Simulation summary

In experiments on GaN (F-43m), the electronic permittivity is 5.35 (zinc blende, single crystal, 300 K) and the refractive index is 2.3 (zincblende, at 1550 nm). r2SCAN+D3(BJ)-ATM gives zinc-blende GaN an average high-frequency dielectric constant of 5.505, an orientationally averaged refractive index in the long-wavelength limit of 2.346 and a linear birefringence (e-ray index minus o-ray index) of 0.000. r2SCAN+SOC gives Au2 Cu1 La1 (space group I4/mmm) a mean atomic volume of 21.4 Å³ per atom. rVV10 predicts that Ni2PtSe6 (space group R-3) has an incompressibility of 60 GPa. PBEsol gives Hg3 Se2 Sn2 Te3 (space group R3m) a D(E) averaged from about 0.2 eV below to about 0.2 eV above E$_F$ of 0.323 states/eV per atom.